monoclinic Ba8IrAg2Au (P2/m, monoclinic) / DFT (r2SCAN) / electrons per atom (filled shells, Au 5d): 9.8 / band centre from the Fermi level (filled shells, Au 5d): -4.88 eV
Ba2Fe2O5 (C2/c) / r²SCAN+U / electrons per atom (filled shells, Ba 5p): 5.9 / band centre from the valence band top (filled shells, Ba 5p): -10.88 eV / electrons per atom (filled shells, Fe 3d): 5.8 / band centre from the valence band top (filled shells, Fe 3d): -4.66 eV / electrons per atom (filled shells, O 2p): 5.3 / band centre from the valence band top (filled shells, O 2p): -1.99 eV
C15H11Cl2NO4 (P-1) / r²SCAN+rVV10 / electrons per atom (filled shells, C 2p): 2.7 / band centre from the valence band top (filled shells, C 2p): -4.95 eV / electrons per atom (filled shells, H 1s): 0.6 / band centre from the valence band top (filled shells, H 1s): -5.74 eV / electrons per atom (filled shells, O 2p): 4.5 / band centre from the valence band top (filled shells, O 2p): -3.77 eV
LaBi5O9 (Cm) / r²SCAN+rVV10 / electrons per atom (filled shells, Bi 6p): 1.4 / band centre from the valence band top (filled shells, Bi 6p): -3.96 eV / electrons per atom (filled shells, O 2p): 4.9 / band centre from the valence band top (filled shells, O 2p): -2.73 eV